First-principles data

DFT-PBE gives AgMnO2 in R-3m an electronic density of states near the Fermi level (within about 0.2 eV) of 0.505 states/eV per atom, a Fermi velocity averaged over the Fermi surface of 2.801 10⁵ m/s, a spin polarization around the Fermi energy of -48.79 % and a maximum site-projected spin moment of 2.471 μ_B. optB88-vdW gives rocksalt scandium(III) nitride in Fm$\bar{3}$m an electronic density of states near the Fermi level (within about 0.2 eV) of 0.018 states/eV per atom, a modulus of rigidity (Hill average) of 161.6 GPa, a Young's modulus E in the Hill approximation of 384.8 GPa, a single-crystal elastic constant C11 of 411.5 GPa, a single-crystal elastic constant C12 of 105.0 GPa and a single-crystal elastic constant C44 of 167.5 GPa. revTPSS gives TaSbSe$_5$ in I4mm an electronic density of states near the Fermi level (within about 0.2 eV) of 0.429 states/eV per atom. vdW-DF predicts that ZrWSe$_3$Te in P3m1 has an electronic density of states near the Fermi level (within about 0.2 eV) of 0.332 states/eV per atom. DFT-PBE predicts that Ni$_4$Bi$_3$Sb in P$\bar{6}$m2 has an electronic density of states near the Fermi level (within about 0.2 eV) of 0.713 states/eV per atom. PBE+D3(BJ) predicts that LuAsSe2Te2 in P-6m2 has an electronic density of states near the Fermi level (within about 0.2 eV) of 0.743 states/eV per atom. DFT-r2SCAN predicts that HfTi$_2$NbN$_4$ in P2/m has an electronic density of states near the Fermi level (within about 0.2 eV) of 0.405 states/eV per atom. DFT-PBEsol predicts that WMoN$_2$ in P$\bar{3}$m1 (uniaxially strained by +3% along [0001]) has an electronic density of states near the Fermi level (within about 0.2 eV) of 0.489 states/eV per atom and a Fermi velocity averaged over the Fermi surface of 6.921 10⁵ m/s. DFT (LDA) gives WAg in Pm$\bar{3}$m (pressure: 4 GPa) an electronic density of states near the Fermi level (within about 0.2 eV) of 1.186 states/eV per atom and a Fermi velocity averaged over the Fermi surface of 4.065 10⁵ m/s. DFT (LDA) gives SrCa in R$\bar{3}$m an electronic density of states near the Fermi level (within about 0.2 eV) of 1.263 states/eV per atom and a Fermi velocity averaged over the Fermi surface of 2.657 10⁵ m/s. DFT (LDA) predicts that TiMoCN in P3m1 has an electronic density of states near the Fermi level (within about 0.2 eV) of 0.372 states/eV per atom. DFT-PBE predicts that tungsten diphosphide in Cmc2$_1$ has an electronic density of states near the Fermi level (within about 0.2 eV) of 0.185 states/eV per atom. DFT-PBE gives TiNbN$_2$ in P4/mmm (+1.5% [110]/[001] shear strain) an electronic density of states near the Fermi level (within about 0.2 eV) of 0.467 states/eV per atom and a Fermi velocity averaged over the Fermi surface of 7.607 10⁵ m/s. DFT-PBEsol gives W$_2$Mo$_3$ in Fmmm an electronic density of states near the Fermi level (within about 0.2 eV) of 0.548 states/eV per atom. DFT-PBEsol gives rhombohedral copper scandium oxide (pressure: 6 GPa) an electronic density of states near the Fermi level (within about 0.2 eV) of 1.023 states/eV per atom. DFT-PBEsol gives LaZnSn in Ima2 an electronic density of states near the Fermi level (within about 0.2 eV) of 0.588 states/eV per atom.